Computed values

According to TASK, a Ga dangling bond (backed by three N) with added OH near the interface of SiO2 on the polar faces of GaN (0.6 Å into the GaN from interface 1, the Ga face, (0001), of GaN against SiO2) (remark: one site in one model; one charge is only metastable; a lower structure may be missing; the passivant also bonds to other atoms; its depth differs with its charge; the same calculation in HSE06 missed its lab check) has an E(+2/+1) − E$_V$, with E$_V$ of GaN of -0.94 eV and an E(+2/0) − E$_V$, with E$_V$ of GaN of -0.78 eV.
According to HISS, Si$_3$N$_4$/GaN(1$\bar{1}$00) interface with a nearby nitrogen vacancy (3-coordinated site (all Si) in amorphous Si$_3$N$_4$, 2.5 Å away from interface 2) (remark: one site in one model; not converged with the cell's size; the same calculation in HSE06 missed its lab check) has an E(+3/+1) − E$_V$, with E$_V$ of GaN of 1.53 eV.
At the r2SCAN level, a Ga vacancy near the interface of an Al$_2$SiO$_5$ layer on a GaN(0001) substrate (d = 3.5 Å from interface 1 into GaN, (0001) Ga-face of GaN abutting Al$_2$SiO$_5$, NN: 4 N) (remark: one site in one model; a metastable level in HSE06; includes a wider rearrangement of the stack; the same calculation in HSE06 missed its lab check) shows an E(+1/0) − E$_V$, with E$_V$ of GaN of 1.28 eV.
At the r2SCAN level, an Al vacancy near the interface of pseudomorphic Al0.25Ga0.75N on GaN(0001) (6.1 Å into the Al0.25Ga0.75N from interface 2, the N face, (000-1), of GaN against Al0.25Ga0.75N, at a site bonded to 4 N) (remark: one site in one model; a metastable level in HSE06; the defect moves or rebonds away from this site; the same calculation in HSE06 missed its lab check) shows an E(+3/+2) − E$_V$, with E$_V$ of GaN of 0.31 eV.
According to HSE06, a (V_O + 2H) defect near the interface of Al$_2$O$_3$ with the GaN(0001) substrate (0.8 Å into amorphous Al$_2$O$_3$ from interface 1 (Ga face, (0001), of GaN)) (remark: one site in one model; this method missed its lab check) has an E(+2/0) − E$_V$, with E$_V$ of GaN of 2.28 eV.
At the HISS level, V_Ga near the interface of pseudomorphic Al$_{0.5}$Ga$_{0.5}$N on GaN(0001) (d = 4.1 Å from interface 1 into Al$_{0.5}$Ga$_{0.5}$N, the Ga face (0001) of GaN against Al$_{0.5}$Ga$_{0.5}$N, 4-fold N coordination) (remark: one site in one model; the defect moves or rebonds away from this site; the same calculation in HSE06 missed its lab check) shows an E(+3/0) − E$_V$, with E$_V$ of GaN of 0.96 eV.
At the TASK level, HfO$_2$/GaN(0001) interface with a nearby oxygen vacancy (amorphous HfO$_2$ on GaN(0001) (Ga face), interface no. 1, 0.8 Å from the interface into the HfO$_2$, nearest neighbours 1 Ga + 2 Hf) (remark: one site in one model; includes a wider rearrangement of the stack; not converged with the cell's size; a lower structure may be missing; the same calculation in HSE06 missed its lab check) shows an E(+2/0) − E$_V$, with E$_V$ of GaN of 1.56 eV.